First-principles data

We ran r2SCAN meta-GGA on the (10-11) surface of Hf2NbMn8Al in P3m1 and found that its surface energy is 2.11 J/m2.
When Cu₃Ga(202̄1) in P6₃/mmc, hexagonal is calculated with r2SCAN meta-GGA, the surface energy is 1.42 J/m2.
When SmZn(1 0 0) in Pm3̄m, cubic is calculated with r2SCAN meta-GGA, the surface energy is 1.25 J/m2.
When corundum-type indium sulphide(0001) is calculated with r2SCAN+rVV10, the surface energy is 0.38 J/m2.
When SrZnBi₂(1 0 2) in I4/mmm, tetragonal is calculated with DFT (PBEsol), the surface energy is 0.53 J/m2.
When Ag₂PbGeS₄(1 1 0) in Ama2, orthorhombic is calculated with r2SCAN meta-GGA, the surface energy is 0.34 J/m2.
We ran r2SCAN meta-GGA on calcium indium oxide(1 0 0) in Pnma, orthorhombic and found that its surface energy is 1.27 J/m2.
When the (101) surface of Mo4O11 in P21/c is calculated with r2SCAN meta-GGA, the surface energy is 0.81 J/m2.
We ran r2SCAN+rVV10 on AgMgGaTe₃(1 1 0) in I4̄2d, tetragonal and found that its surface energy is 0.41 J/m2.
When Ca₂Pt₄Zn₃(0 1 1) in Cmce, orthorhombic is calculated with r2SCAN meta-GGA, the surface energy is 1.30 J/m2.
We ran r2SCAN meta-GGA on YPd₂In₂(0 1 0) in P2₁/m, monoclinic and found that its surface energy is 1.09 J/m2.
We ran r2SCAN+rVV10 on CuSn₂Sb₃(1 1 1̄) in Cc, monoclinic and found that its surface energy is 0.62 J/m2.